First-principles data

[r2SCAN] Bi2Ti6N, (0001)-oriented film, about 14 Å thick (on the ordered crystal's own axes), with Sc for the outermost Bi (remark: doubtful: the cell isn't fully relaxed): E_vac − E_F = 4.15 eV
[BEEF-vdW] La2Ru3Ni (R-3m), Sr substituting for La, 1 in 8 (remark: doubtful: it includes the strain energy of another functional's geometry): substitution energy E_sub = 1.26 eV
[PET-OMat-S (machine-learned potential)] SrBaSi3 (No. 38) (remark: doubtful: the cell and its end members may not have kept one structure): E_mix (ref. Sr2Si3 and Ba2Si3, both Cmcm) = 8.145 meV atom⁻¹
[HSE06] WNb2Si3C6 (No. 156): DOS within ~0.4 eV of E_F = 0.209 states/eV per atom